Computed values

Q: What does LAK on r2SCAN geometries give for InAs (F-43m) with Si on 3.12% of the In sites (5.6×10²⁰ cm⁻³) (periodic array of neutral dopants, at the undoped r2SCAN+rVV10 lattice, no spin-orbit coupling) (remark: not checked against measurements)?
A: The carrier group velocity at the Fermi surface divided by that of the pristine host band, corrected for the array's zone folding is 0.96, the unfolded spectral weight at the Fermi level is 75 %, the fraction of the band's weight on silicon at the Fermi surface is 3.1 % and the projected weight of the undoped band on the atom to be replaced, at the Fermi surface is 1.9 %.

Task: estimate the r2SCAN+rVV10 result for Cu(110) slab, initially bare, with F surface coverage of 2.8 atoms per square nanometre (0.72 nm² cell).
Answer: mean net atomic charge (Bader) of added F with 2 Cu neighbors -0.71 e and ⟨d(F–Cu)⟩ for added F bonded to 2 Cu 1.925 Å

Q: What does HSE06-D3(BJ)//r2SCAN+rVV10 give for the ligand transfer F* + Hacac → acac* + HF, which hands acac to a top Al atom (originally bonded to 2 O and 2 F) on fluorinated α-Al2O3(0001), with 10.2 F per nm² (1.37 nm² cell) (remark: not checked against measurements; the starting site has a lower form)?
A: The reactant adsorption energy before reaction (negative means binding) is -1.80 eV, the overall reaction energy, separated reactants to separated products is -1.29 eV, the reaction energy with products still adsorbed, relative to the separated reactants is -1.70 eV and the desorption energy of the gaseous reaction product is 0.41 eV.

Q: What does DLPNO-CCSD(T)/CBS//B3LYP-D4 plus ωB97M-V/SMD solvation give for the aqueous cleavage of the P-O bond of [PH(O)(OH)-OPH(O)2]⁻ by water (3 further explicit waters, in pure water, direct path with no adduct) (remark: this method missed its lab check)?
A: The ΔG‡(25 °C, largest rise from reactants or any earlier minimum) is 100.1 kJ/mol and the log10 of the Eyring rate constant per bond (s⁻¹) in pure water at 25 °C is -4.7.

Task: estimate the harmonic transition-state theory on optB88-vdW//rev-vdW-DF2 result for cleavage of iodine from surface-bound MoOI2, with MoOI and I both staying adsorbed, on Mo3Si(110) terminated by silicon (remark: the same calculation in rev-vdW-DF2 missed its lab check on barriers).
Answer: log₁₀ of the forward rate constant kf (s⁻¹) at 200 °C 9.8, log₁₀ of the forward rate constant kf (s⁻¹) at 300 °C 10.3, log₁₀ of the forward rate constant kf (s⁻¹) at 400 °C 10.6 and log10 of the reverse rate coefficient in s⁻¹ per surface site at 300 °C, for unit coverages of the reacting species 12.1

Q: What does DFT (r2SCAN) give for a scandium substitutional on indium (Sc_In) in c-In2O3 (on the 24d site with 6 O neighbours at a mean 2.19 Å) (remark: this charge state isn't settled)?
A: The Bader charge of the Sc atom in charge state +2 is 2.09 e.

Task: estimate the PBEsol on r2SCAN geometries result for Zr on Si's site at the coherent twin boundary on (111) in SiC [F-43m] (a rotation twin, charge 0) (remark: not checked against measurements).
Answer: ΔE_seg (site adjacent to the fault plane, nearest position, negative = segregation favored) 0.050 eV and minimum segregation energy among sites near the fault, negative if attractive -0.157 eV

Q: What does ωB97M-V//ωB97X-D3(BJ) give for gas-phase cleavage of In(NH2)3⁺ into In(NH2)2 and NH2 with charge retention on NH2 (remark: not checked against measurements)?
A: The D(0 K) is 5.77 eV.

Q: What does rev-vdW-DF2 give for atomic F adsorbed on Mo(110) precovered with 14.3 Si per nm² (1.12 nm² cell)?
A: The shortest interfacial F–Si bond, adsorbate F to surface Si is 1.63 Å.

Task: estimate the DFT (r2SCAN) result for an O atom (bonded to 2 In and 1 Ga; 2.83 Å from the defect) at an O vacancy holding one H (charge +1; as H on metal; the missing O was bonded to 3 In; nearest metals In at 1.9 Å, In at 2.1 Å, In at 2.1 Å, Zn at 3.2 Å and Zn at 3.4 Å) in amorphous InGaZnO4 of low density (4.75 g/cm³) (remark: not checked against measurements; a learned potential made the glass; without the cell's charged background, about 0.2 eV higher per unit of positive charge; with the core hole its sign may differ).
Answer: initial-state ΔBE(O 1s) vs. the O mean in the defect-free film -0.16 eV and ΔEB(O 1s, initial state) with respect to the same site in the defect-free cell 0.49 eV

Task: estimate the RPBE//r2SCAN+rVV10 result for the reaction Co(en)* + 2 Cl* → Co vacancy + CoCl2(en)(g) (en = ethylenediamine) at a top Co atom (originally bonded to 5 Cl) on CoCl2(10-14) (1.49 nm² cell) (remark: not checked against measurements).
Answer: energy to desorb the etch product 0.16 eV

Task: estimate the harmonic transition-state theory on r2SCAN+rVV10//rev-vdW-DF2 result for cleavage of bromine from surface-bound SiHBr2, with SiHBr and Br both staying adsorbed, on NbSi2(10-12) terminated by silicon (remark: the same calculation in rev-vdW-DF2 missed its lab check on barriers; no saddle, as the path falls straight to the products).
Answer: log₁₀ of the forward rate constant kf (s⁻¹) at 200 °C 13.0, log₁₀ of the forward rate constant kf (s⁻¹) at 300 °C 13.1, log₁₀ of the forward rate constant kf (s⁻¹) at 400 °C 13.0 and log10 of the reverse rate coefficient in s⁻¹ per surface site at 300 °C, for unit coverages of the reacting species 5.0

Q: What does ωB97M-V//ωB97X-D3(BJ) give for gas-phase negative ion production via e⁻ + C2F5CH=CH2 → CF3CF2CHCH + H⁻ (parent molecule: 3,3,4,4,4-pentafluoro-1-butene) (remark: not checked against measurements)?
A: The 0 K thermochemical threshold energy is 4.04 eV.

Task: estimate the DFT (PBEsol) result for the band of the C-H stretch of CH3 bonded to N (the 3rd highest in wavenumber of 3 such; one mode per cell) at the reacting site after the step Hf(NEtMe)4 → Hf(NEtMe)3* + NEtMe* on pristine (0001) face of beta-Si3N4 (1.5 nm² cell) (remark: not checked against measurements; the product may have lower forms).
Answer: IR intensity per cell with the field normal to the surface 13 km/mol

Task: estimate the hybrid DFT (HSE06) result for oxygen-vacancy–nitrogen complex near the interface of an amorphous Al2O3 film on amorphous InGaZnO4 (1.6 Å into the amorphous InGaZnO4 from interface 2) (remark: one site in one model; shallow levels aren't counted; includes a wider rearrangement of the stack).
Answer: stable defect charge at EF − EV = 0, with EV that of a-InGaZnO4 4 e and q at EF = E_CBM of amorphous InGaZnO4 -1 e

Task: estimate the RPBE on r2SCAN geometries result for vacancy-mediated titanium diffusion in orthorhombic MoN [Pnma] (on Mo's site, paired with a vacancy of Mo, axes b < c < a) (remark: not checked against measurements; the perfect host can distort, which makes this less sure).
Answer: vacancy–solute binding energy, positive for attraction 0.14 eV